DFT results

## gas-phase reaction IrCp(CO)2 → IrCp(CO) + CO
ωB97M(2)//PBE0-D3(BJ) results
remark: not checked against measurements; a ground state's spin is unsure
bond dissociation enthalpy, ΔH_298: 296.4 kJ mol⁻¹